Calculated properties

Formula & System & Functional & Remark & Elastic stiffness constant C44 [GPa] & Elastic stiffness constant C55 [GPa] & Elastic stiffness constant C66 [GPa] \\
\hline
polar orthorhombic (Pca21) ZrO2 with N on 3.12% of the anion sites and F on 3.12% of the anion sites & stress-free, Zr32O60N2F2 cell, single domain, axis 1 the long one and 3 along the polarization as counted from fluorite & DFT (PBEsol) & not checked against measurements & 79 & 83 & 116 \\
Hf0.5Zr0.5O2 (polar orthorhombic Pca2₁) doped with Fe on 18.8% of the cation sublattice and charge-balanced by vacancies on 4.69% of O sites & stress-free, one quasi-random Hf13Zr13Fe6O61 cell, single domain, axis 1 the long one and 3 along the polarization as counted from fluorite & r2SCAN meta-GGA & not checked against measurements; an electronic state is unsure & 67 & 65 & 90 \\
polar orthorhombic (Pca21) ZrO2 with Sc on 3.12% of the cation sites and F on 1.56% of the anion sites & stress-free, one quasi-random Zr31ScO63F cell, single domain, axis 1 the long one and 3 along the polarization as counted from fluorite & r2SCAN meta-GGA & not checked against measurements & 85 & 83 & 119 \\
HfO2 (polar orthorhombic Pca2₁) doped with Gd on 6.25% of the cation sublattice and charge-balanced by vacancies on 1.56% of O sites & (111) film at -2% biaxial strain, one quasi-random Hf30Gd2O63 cell, single domain, axis 1 the long one and 3 along the polarization as counted from fluorite & DFT (PBEsol) & not checked against measurements & 86 & 85 & 124 \\
ZrO2 (polar orthorhombic Pca2₁) doped with Yb on 18.8% of the cation sublattice and charge-balanced by vacancies on 4.69% of O sites & stress-free, one quasi-random Zr26Yb6O61 cell, single domain, axis 1 the long one and 3 along the polarization as counted from fluorite & r2SCAN meta-GGA & not checked against measurements; the polar phase is strongly distorted & 62 & 59 & 68 \\
polar orthorhombic (Pca21) HfO2 with Al on 12.5% of the cation sites and compensating vacancies on 3.12% of the O sites, with the dopants clustered on neighbouring sites & stress-free, Hf28Al4O62 cell, single domain, axis 1 the long one and 3 along the polarization as counted from fluorite & DFT-LDA & not checked against measurements & 88 & 66 & 122 \\
O-deficient orthorhombic Pca2_1 ZrO2 with uncompensated vacancies on 4.69% of the O sites & stress-free, Zr32O61 cell, single domain, axis 1 the long one and 3 along the polarization as counted from fluorite & DFT-LDA & not checked against measurements & 86 & 94 & 131 \\
polar orthorhombic (Pca21) HfO2 with Cd on 3.12% of the cation sites and compensating vacancies on 1.56% of the O sites & stress-free, one quasi-random Hf31CdO63 cell, single domain, axis 1 the long one and 3 along the polarization as counted from fluorite & r2SCAN meta-GGA & not checked against measurements & 90 & 85 & 124 \\
Ce-doped polar orthorhombic HfO2 (Pca2₁) with Ce on 12.5% of cation sites & (111) film at +2% biaxial strain, one quasi-random Hf28Ce4O64 cell, single domain, axis 1 the long one and 3 along the polarization as counted from fluorite & r2SCAN+rVV10 & not checked against measurements & 84 & 66 & 105 \\
polar orthorhombic (Pca21) ZrO2 with Y on 6.25% of the cation sites and compensating vacancies on 1.56% of the O sites & stress-free, one quasi-random Zr30Y2O63 cell, single domain, axis 1 the long one and 3 along the polarization as counted from fluorite & HSE06 hybrid DFT & not checked against measurements & 83 & 70 & 107 \\
ZrO2 (polar orthorhombic Pca2₁) doped with La on 6.25% of the cation sublattice and charge-balanced by vacancies on 1.56% of O sites & (001) film at -3% biaxial strain, one quasi-random Zr30La2O63 cell, single domain, axis 1 the long one and 3 along the polarization as counted from fluorite & r2SCAN meta-GGA & not checked against measurements & 83 & 87 & 127 \\
Ce-doped polar orthorhombic HfO2 (Pca2₁) with Ce on 6.25% of cation sites & (111) film at 0% biaxial strain, one quasi-random Hf30Ce2O64 cell, single domain, axis 1 the long one and 3 along the polarization as counted from fluorite & DFT (PBEsol) & not checked against measurements & 88 & 86 & 125 \\
polar orthorhombic (Pca21) HfO2 with La on 6.25% of the cation sites and compensating vacancies on 1.56% of the O sites & (111) film at 0% biaxial strain, one quasi-random Hf30La2O63 cell, single domain, axis 1 the long one and 3 along the polarization as counted from fluorite & r2SCAN meta-GGA & not checked against measurements & 90 & 78 & 115 \\
orthorhombic Pca2_1 ZrO2:La (6.25% of cation sites) with compensating vacancies on 1.56% and additional uncompensated vacancies on 1.56% of the O sites & stress-free, one quasi-random Zr30La2O62 cell, single domain, axis 1 the long one and 3 along the polarization as counted from fluorite & HSE06 hybrid DFT & not checked against measurements & 83 & 69 & 102 \\
polar orthorhombic (Pca21) ZrO2 with Ge on 6.25% of the cation sites & stress-free, one quasi-random Zr30Ge2O64 cell, single domain, axis 1 the long one and 3 along the polarization as counted from fluorite & HSE06 hybrid DFT & not checked against measurements & 79 & 47 & 92 \\
polar orthorhombic (Pca21) ZrO2 with Ga on 3.12% of the cation sites and F on 1.56% of the anion sites & stress-free, one quasi-random Zr31GaO63F cell, single domain, axis 1 the long one and 3 along the polarization as counted from fluorite & DFT (PBEsol) & not checked against measurements & 76 & 77 & 114 \\
polar orthorhombic (Pca21) HfO2 with Ta on 3.12% of the cation sites and N on 1.56% of the anion sites & stress-free, one quasi-random Hf31TaO63N cell, single domain, axis 1 the long one and 3 along the polarization as counted from fluorite & HSE06 hybrid DFT & not checked against measurements & 100 & 92 & 135 \\
polar orthorhombic (Pca21) ZrO2 with Ti on 12.5% of the cation sites & stress-free, one quasi-random Zr28Ti4O64 cell, single domain, axis 1 the long one and 3 along the polarization as counted from fluorite & r2SCAN+rVV10 & not checked against measurements & 79 & 70 & 114 \\
Ce-doped polar orthorhombic Hf0.5Zr0.5O2 (Pca2₁) with Ce on 6.25% of cation sites & (111) film at -1% biaxial strain, one quasi-random Hf15Zr15Ce2O64 cell, single domain, axis 1 the long one and 3 along the polarization as counted from fluorite & DFT-LDA & not checked against measurements & 89 & 95 & 133 \\
polar orthorhombic (Pca21) ZrO2 with Ti on 6.25% of the cation sites & (001) film at 0% biaxial strain, one quasi-random Zr30Ti2O64 cell, single domain, axis 1 the long one and 3 along the polarization as counted from fluorite & DFT (PBEsol) & not checked against measurements & 78 & 73 & 115 \\
polar orthorhombic (Pca21) HfO2 with Gd on 12.5% of the cation sites and Nb on 12.5% of the cation sites & stress-free, one quasi-random Hf24Gd4Nb4O64 cell, single domain, axis 1 the long one and 3 along the polarization as counted from fluorite & r2SCAN+rVV10 & not checked against measurements & 88 & 84 & 126 \\
orthorhombic Pca2_1 HfO2:Al (6.25% of cation sites) with compensating vacancies on 1.56% and additional uncompensated vacancies on 3.12% of the O sites & stress-free, one quasi-random Hf30Al2O61 cell, single domain, axis 1 the long one and 3 along the polarization as counted from fluorite & r2SCAN meta-GGA & not checked against measurements & 84 & 73 & 112 \\
Ce-doped polar orthorhombic ZrO2 (Pca2₁) with Ce on 6.25% of cation sites & (111) film at -1% biaxial strain, one quasi-random Zr30Ce2O64 cell, single domain, axis 1 the long one and 3 along the polarization as counted from fluorite & DFT-LDA & not checked against measurements & 85 & 91 & 127 \\
polar orthorhombic (Pca21) ZrO2 with Tb on 6.25% of the cation sites and compensating vacancies on 1.56% of the O sites & stress-free, one quasi-random Zr30Tb2O63 cell, single domain, axis 1 the long one and 3 along the polarization as counted from fluorite & HSE06 hybrid DFT & not checked against measurements & 78 & 71 & 107 \\
polar orthorhombic (Pca21) ZrO2 with Gd on 6.25% of the cation sites and compensating vacancies on 1.56% of the O sites & (001) film at 0% biaxial strain, one quasi-random Zr30Gd2O63 cell, single domain, axis 1 the long one and 3 along the polarization as counted from fluorite & r2SCAN meta-GGA & not checked against measurements & 74 & 72 & 106 \\
ZrO2 (polar orthorhombic Pca2₁) doped with Be on 6.25% of the cation sublattice and charge-balanced by vacancies on 3.12% of O sites & stress-free, one quasi-random Zr30Be2O62 cell, single domain, axis 1 the long one and 3 along the polarization as counted from fluorite & r2SCAN+rVV10 & not checked against measurements & 72 & 72 & 103 \\
HfO2 (polar orthorhombic Pca2₁) doped with Sr on 3.12% of the cation sublattice and charge-balanced by vacancies on 1.56% of O sites & (001) film at -3% biaxial strain, one quasi-random Hf31SrO63 cell, single domain, axis 1 the long one and 3 along the polarization as counted from fluorite & r2SCAN+rVV10 & not checked against measurements & 101 & 106 & 150 \\
C-doped polar orthorhombic HfO2 (Pca2₁) with C on 6.25% of cation sites & stress-free, one quasi-random Hf30C2O64 cell, single domain, axis 1 the long one and 3 along the polarization as counted from fluorite & HSE06 hybrid DFT & not checked against measurements & 82 & 73 & 110 \\
polar orthorhombic (Pca21) Hf0.5Zr0.5O2 with Y on 6.25% of the cation sites and F on 3.12% of the anion sites & stress-free, one quasi-random Hf15Zr15Y2O62F2 cell, single domain, axis 1 the long one and 3 along the polarization as counted from fluorite & r2SCAN+rVV10 & not checked against measurements & 90 & 90 & 126 \\
HfO2 (polar orthorhombic Pca2₁) doped with Gd on 12.5% of the cation sublattice and charge-balanced by vacancies on 3.12% of O sites & (001) film at +2% biaxial strain, one quasi-random Hf28Gd4O62 cell, single domain, axis 1 the long one and 3 along the polarization as counted from fluorite & DFT (PBEsol) & not checked against measurements & 71 & 33 & 86 \\
HfO2 (polar orthorhombic Pca2₁) doped with Er on 12.5% of the cation sublattice and charge-balanced by vacancies on 3.12% of O sites & stress-free, one quasi-random Hf28Er4O62 cell, single domain, axis 1 the long one and 3 along the polarization as counted from fluorite & r2SCAN meta-GGA & not checked against measurements & 79 & 62 & 104 \\
O-deficient orthorhombic Pca2_1 HfO2 with uncompensated vacancies on 1.56% of the O sites & (111) film at 0% biaxial strain, Hf32O63 cell, single domain, axis 1 the long one and 3 along the polarization as counted from fluorite & r2SCAN+rVV10 & not checked against measurements & 99 & 100 & 142 \\